According to DFT (PBEsol), Mn3SeTe2 [P-3m1] has a DOS near E_F (about ±0.2 eV) of 0.715 states/eV per atom, a spin polarization ratio near the Fermi energy of -39.39 % and a max. atomic spin moment m_s of 3.942 Bohr magnetons.